DFT results

When Co8O2(AsO6)(AsO4)2 [#12] is calculated with r2SCAN+U, the K_0 is 136 GPa.